A substitutional In atom paired with a Fe interstitial defect (In<sub>Si</sub>–Fe<sub>i</sub>) in Si-I (charge +1, spin 2, about Cs symmetry, nucleus: Si with 3 Si at 2.34 to 2.38 Å, 1 Fe at 2.41 Å and 1 In at 2.65 Å, 2.41 Å from the atom with the most spin, mean of 2 alike) was studied in DD-PBE0 on HSE06 geometries (remark: the isotropic part lacks core polarization), where its isotropic part of the ²⁹Si hyperfine tensor equals -1.58 MHz and its A<sub>dip</sub>(²⁹Si) (A∥ = A<sub>iso</sub> + 2A_dip) equals -3.60 MHz.